When the neutral Te self-interstitial in AlY6Te2 (P-62m, No. 189) (27-site supercell, all Δμ = 0 relative to the elemental phases) is calculated with r2SCAN, the E_form is -0.36 eV.